Computed values

In the lab, unstrained Zn3As2 (α) shows a band gap of 0.93 eV (298 K). B3LYP gives Zn3As2 (trizinc diarsenide) (space group Ia-3, no. 206) (-1% biaxial strain parallel to (001)) (remark: doubtful: the step to a band edge, which was taken from another method's bands, may not hold here) a calculated band gap of 0.85 eV. PBE+D3(BJ) gives Ti2W2S7Se (space group Pm, no. 6) a DOS within ~0.4 eV of EF of 0.505 states/eV per atom.